Simulation summary

We ran DD-PBE0 on HSE06 geometries on the Au–Sn complex (Au_Si–Sn_Si) in silicon-I (charge +1, spin 1, about C3v symmetry, nucleus: Si with 4 Si at 2.36 to 2.37 Å, 5.73 Å from the atom with the most spin, mean of 3 alike) (remark: the ground state is unsure) and found that its ∫(ρ↑ − ρ↓) dV over the atom's Voronoi cell is 0.022 electrons. When Ge on Si's site next to N on O's site in alpha-quartz SiO2 in P3221 (in its lowest form at each charge) is calculated with r²SCAN (remark: not checked against measurements), the charge-state -1 relaxation volume, Fermi level pinned to the valence band edge is 7.7 Å3, the Ω_rel for q = -1 with EF at the conduction-band minimum is -7.3 Å3, the dΔE_f/dε for (001) in-plane biaxial strain (positive in tension), q = -1, εF = 0 at the VBM is -35 meV/%, the strain sensitivity of the defect formation energy under [100] uniaxial tensile stress, signed minimum over orientations (q = -1, Fermi level at VBM) is -24 meV/% and the max. dE_f/dε over orientations (uniaxial stress ∥ [100], tensile ε > 0, q = -1, EF = E_VBM) is -9 meV/%. When a vanadium substitutional on Si adjacent to a native C interstitial in 4H-silicon carbide (4H polytype, charge +1, spin 1, on the quasi-cubic site of Si, about C3v symmetry, nucleus: C with 1 C at 1.32 Å and 1 V at 1.75 Å, part of the defect, 1.75 Å from the atom with the most spin) is calculated with HSE06 (remark: the ground state is unsure), the carbon-13 contact hyperfine coupling is -2.04 MHz, the axial component b of the carbon-13 hyperfine tensor (A∥ = a + 2b) is -6.82 MHz, the ∫(ρ↑ − ρ↓) dV over the atom's Voronoi cell is 0.374 electrons, the s contribution to the site's PAW-sphere spin magnetisation is 0.006 electrons and the l = 1 component of the spin population in the atom's PAW sphere is 0.179 electrons. When the band of the rock of CH3 bonded to Si (mixed with the rock of CH3 bonded to Ru and Si; one mode per cell) at the reacting site after the step SiHMe3 → SiMe3* + H* on adsorbate-free Ru(0001) (1.0 nm² cell) is calculated with PBEsol (remark: such values missed their lab check in r2SCAN+rVV10; the product may have lower forms), the harmonic vibrational frequency is 785 cm^-1. We ran r2SCAN molecular dynamics on the recoil ejection of Br from the surface of reconstructed OH-terminated amorphous InGaZnO₄ surface after OH-to-Br exchange at 1.7 nm⁻² (kick along the outward normal to the Br atom, which has 1 Br-Ga bond to the surface and lies 0.85 Å below the highest atom, 1.16 nm² cell at 0 K) (remark: not checked against measurements; a learned potential made the glass) and found that its energy threshold for recoil-induced ejection (E_thr) is 4.93 eV and its recoil threshold in units of the frozen-atom removal energy is 1.23. When an O atom (bonded to H and C, and to Cu of the surface; donating an H bond to O) of intact adsorbed iPrOH on pristine Cu₂O (111) facet (coverage 0.81 per nm²) is calculated with HSE06 ΔSCF on r2SCAN+rVV10 geometries (remark: its lab check passed, but had no case like this; another termination may be more stable; the surface is metastable, as it has a lower form; includes a rearrangement of the slab), the O 1s core-level binding energy (CLBE, from the surface's pre-adsorption vacuum level, aligned to one measured peak) is 538.57 eV and the O 1s core-level shift with respect to the substrate line is 2.90 eV. We ran rev-vdW-DF2 on the decomposition of adsorbed Si₂H₆ to adsorbed SiH₃SiH₂ and adsorbed H on silicon-terminated tetragonal WSi₂(112) with 9.6 extra silicon atoms preadsorbed per square nanometer (1.24 nm² cell) (remark: this method missed its lab check on clean surfaces' barriers; the surface itself rearranges) and found that its energy barrier for the surface reaction from the adsorbed initial state is 0.27 eV, its Ea of the reverse step, with the products adsorbed apart as the reference is 1.03 eV, its transition-state energy relative to the gas-phase reactant is -0.40 eV and its change in transition-state energy from the clean surface, with both energies relative to the gas is -0.29 eV. When the reaction Si-CH3 + CH3OH → Si-OCH3 + CH4 of one molecule with one Si-CH3 bond in hydrogenated amorphous silicon carbide (SiC:H) with 42% H (modelled as Si40C44H60) (at one 1.89 Å bond picked as typical, with the attacked Si bonded to 4 C, and the leaving C to 3 H and 1 Si at angles of 111°, 111° and 112° to the bond, with the molecule beside it, before it reacts) is calculated with r2SCAN+rVV10 (remark: the glass is a bond-switching model), the distance between the attacked Si and the leaving C is 1.87 Å, the r(Si_attacked–O_molecule) is 4.25 Å, the interatomic distance between the reacting molecule's O and the migrating H is 0.97 Å and the separation between the departing carbon and the hydrogen being transferred is 3.47 Å.